Simulation summary

## interstitial O at the asymmetric 64° grain boundary (8 -9 1 12)/(3 2 -5 -18) in hcp Ru, site ranked 151 of 159 from the most stable by a learned potential, 0.8 solute atoms per nm²
RPBE results
remark: not checked against measurements
segregation energy from its most stable site in bulk Ru (negative if bound): 0.35 eV

## rock salt Al0.75Sc0.25N with B on 8.33% of the cation sites, stress-free, one quasi-random Al32Sc12B4N48 cell
r2SCAN+rVV10 results
effective coordination number of N: 4.4
mean bond length of N: 1.923 Å

## the reaction RhCp(CO)2* + O* → RhCp(CO)* + CO2* on Rh(211)
optB88-vdW//rev-vdW-DF2 results
remark: the same calculation in rev-vdW-DF2 missed its lab check; a bond is so stretched that an adsorbate may be little more than its pieces; the saddle is only one stage's, and another may be higher; the barrier may be far too high, as the path may not begin at the reactant's lowest pose; DFT didn't follow the whole path
activation barrier from the separately adsorbed reactants: 1.59 eV

## the reaction SiH2Cl2* → SiH2Cl* + Cl* on Si-terminated C54-TiSi2(111) precovered with 10.3 Cl per nm², 1.36 nm² cell
harmonic transition-state theory on optB88-vdW//rev-vdW-DF2 results
remark: the same calculation in rev-vdW-DF2 missed its lab check on clean surfaces' barriers; the surface itself rearranges; the layer rearranges into a lower form than its reference; an adsorbed state may be short-lived; the layer has a lower arrangement that the search missed; counts from the reactant's rearranged layer; may include a further rebuilding of the surface; only an estimate, as no saddle converged
log10 of the forward rate constant in s⁻¹ (200 °C): -25.0
log10 of the forward rate constant in s⁻¹ (300 °C): -18.8
log10 of the forward rate constant in s⁻¹ (400 °C): -14.5
log10 of the backward rate constant in s⁻¹ (300 °C, per site at unit coverages): -15.2

## melt-quenched amorphous InGaZnO4 (quench rate 270 K/ps), O atom (bonded to 2 In and 1 Zn; 3.49 Å from the defect) at an O vacancy (charge +2; the missing O was bonded to 1 In, 1 Ga and 2 Zn; nearest metals In at 2.4 Å, Zn at 2.4 Å, Ga at 2.6 Å, Zn at 3.0 Å and Zn at 3.2 Å)
LAK on r2SCAN geometries results
remark: such values missed their lab check; a learned potential made the glass
quadrupole coupling C_Q of ¹⁷O: 5.39 MHz

## gas-phase dissociative ionization e⁻ + FeCp(CO) → Fe(CO) + Cp⁺ + 2 e⁻
r2SCAN-D4//ωB97X-D3(BJ) results
remark: not checked against measurements; a ground state's spin is unsure
thermochemical threshold energy at 0 K: 12.23 eV

## LaF3 surface with (0001) orientation, reaction LaBr* + F* + SiBr4(g) → LaBr2* + SiFBr3(g) at a top La atom (originally bonded to 9 F), 1.33 nm² cell
rev-vdW-DF2//r2SCAN+rVV10 results
remark: not checked against measurements
reaction energy of the ligand's uptake: -0.61 eV

## gas-phase addition reaction of WOF4 with N2H4 giving W(NH2NH)(OH)F4
ωB97X-D3(BJ) results
Hirshfeld charge on the W in the first reactant: 1.01 e
H-N distance (reacting bond in the second reactant): 1.02 Å
H-N Mayer bond order (reacting bond in the second reactant): 0.99

## amorphous In-Zn mixed oxide with a molar In-to-Zn ratio of 1:3, O atom (bonded to 1 In and 3 Zn; 3.33 Å from the defect) at interstitial H (charge -1; as a hydroxyl; nearest metals Zn at 2.2 Å, Zn at 2.4 Å, Zn at 2.4 Å, Zn at 2.4 Å and Zn at 2.4 Å)
DFT-r2SCAN results
remark: such values missed their lab check; a learned potential made the glass; it may ionize in a larger cell; metals trap two of the electrons, and in HSE06 such forms are almost never as stable as charge +1
quadrupole coupling C_Q of ¹⁷O: 1.46 MHz
field-gradient asymmetry η: 0.66

## Br atom elimination from ZnBrI upon gas-phase electron capture to leave the ZnI⁻ anion
PBE0-D3(BJ)//ωB97X-D3(BJ) results
remark: not checked against measurements
thermochemical threshold energy at 0 K: 1.52 eV

## the bcc Mo(110) / 3.6 H atoms per nm² / bcc Mo(110) junction, listed from the bottom up, close-packed rows parallel
DFT-r2SCAN results
remark: an idealized interface
net Bader charge per area of the H: -2.0 e/nm²

## reaction MoOCl3(g) + e⁻ → MoCl3⁺(g) + O⁻(g) + e⁻
B2GP-PLYP-D3(BJ)//ωB97X-D3(BJ) results
remark: not checked against measurements
thermochemical threshold energy at 0 K: 13.83 eV

## H2O_ad on N-term. ε-TaN(10-11)
RPBE//rev-vdW-DF2 results
remark: the same calculation in rev-vdW-DF2 missed its lab check on binding energies
harmonic free energy of adsorption at 10 Pa (200 °C): 0.33 eV
harmonic free energy of adsorption at 10 Pa (300 °C): 0.56 eV
harmonic free energy of adsorption at 10 Pa (400 °C): 0.78 eV

## the Σ33 (441)[1-10] symmetric tilt grain boundary in fcc Au
r2SCAN + Landauer transport results
remark: this method missed its lab check
specific resistance: 0.186 fΩ m²
mean electron reflection probability: 14.2 %
Landauer conductance per area: 0.7675 ×10¹⁵ S/m²

## Si(100)-(2×1), with one F on each dimer atom, etch step (*Ge)2SiF2 + HF(g) → (*Ge)SiF3 + *GeH (HF breaking the Si-Ge back bond; once the site has reacted with 1 F2; Ge in place of two of the site's Si neighbours), 1.18 nm² cell
transition-state theory on ωB97M-V//r2SCAN+rVV10 results
remark: r2SCAN+rVV10 missed its lab check on barriers
log10 of the rate of crossing the barrier in s⁻¹ (from the gas at 1 Torr, per free site, 25 °C): -16.7
log10 of the rate of crossing the barrier in s⁻¹ (from the gas at 1 Torr, per free site, 250 °C): -8.4
log10 of the rate of crossing the barrier in s⁻¹ (from the gas at 1 Torr, per free site, 600 °C): -3.9
log10 of the rate constant of crossing the barrier in s⁻¹ (from the adsorbed state, 25 °C): -12.3
log10 of the rate constant of crossing the barrier in s⁻¹ (from the adsorbed state, 250 °C): -1.8
log10 of the rate constant of crossing the barrier in s⁻¹ (from the adsorbed state, 600 °C): 3.7

## Ni2Al3 (P-3m1), aluminum-site cobalt, the 1a Al site
r2SCAN + defect scattering theory results
remark: not checked against measurements; the functionals differ widely
residual resistivity in the dilute limit (averaged over directions): 13.9 μΩ cm per at.%
residual resistivity in the dilute limit (along a): 12.1 μΩ cm per at.%
residual resistivity in the dilute limit (along c): 17.5 μΩ cm per at.%

## substrate-free 1L 2H-MoS2 with one Ge adatom
r2SCAN+rVV10 with spin–orbit coupling results
remark: such values missed their lab check
transition level above valence band (0/-1): 2.27 eV
transition level below conduction band (0/-1): -0.54 eV
transition level relative to the vacuum level (0/-1): -3.85 eV

## NiCl2 surface with (10-14) orientation, reaction Ni(THF)* + 2 Cl* → Ni vacancy + NiCl2(THF)(g) at a top Ni atom (originally bonded to 5 Cl), 1.44 nm² cell
ωB97M-V//r2SCAN+rVV10 results
remark: not checked against measurements
desorption energy of the etch product: 3.53 eV

## S_Ga in free-standing monolayer GaS
DFT-HSE06 results
remark: such values missed their lab check
transition level above valence band (-1/-2): 3.33 eV
transition level below conduction band (-1/-2): -0.09 eV
transition level relative to the vacuum level (-1/-2): -3.45 eV

## *CH3OH → *CH3O + *H on RuAl(100) (Al-terminated)
optB88-vdW//rev-vdW-DF2 results
remark: not checked against measurements
reaction energy (each species adsorbed separately): -1.09 eV

## GeTe (R3m), polar rhombohedral structure, in tension along [10-10], other stresses relaxed
DFT-PBEsol results
remark: the same calculation in r2SCAN missed its lab check; the functionals may not fail in the same way
ideal tensile strength (first peak of the true stress): 0.68 GPa

## 3C-SiC (F-43m), silicon-site manganese
DD-RSH-CAM results
distance from the Mn atom to its nearest neighbour, C (charge -2): 2.09 Å
displacement of the Mn atom from the lattice site (charge -2): 0.00 Å

## D019 MoIr3, r2SCAN structure
LAK + Boltzmann transport with a constant mean free path results
remark: the same calculation in r2SCAN missed its lab check; a component's sign depends on the scattering that is assumed
ordinary weak-field Hall coefficient at 295 K (negative if electron-like) (field along a): -0.406 ×10⁻¹⁰ m³/C
ordinary weak-field Hall coefficient at 295 K (negative if electron-like) (field along c): 1.87 ×10⁻¹⁰ m³/C
ordinary weak-field Hall coefficient at 295 K (negative if electron-like) (averaged over directions): 0.354 ×10⁻¹⁰ m³/C

## GaAs, native arsenic interstitial, charge -1
DFT-r2SCAN results
Bader charge of As (mean over 2 atoms 1.2 Å from the defect's centre): -0.49 e
Bader charge of Ga (mean over 2 atoms 2.5 Å from the defect's centre): 0.67 e
Bader charge of Ga (mean over 2 atoms 2.9 Å from the defect's centre): 0.62 e
Bader charge of As (mean over 2 atoms 3.7 Å from the defect's centre): -0.61 e
Bader charge of As (mean over 2 atoms 4.0 Å from the defect's centre): -0.65 e
Bader charge of As (mean over 2 atoms 4.2 Å from the defect's centre): -0.65 e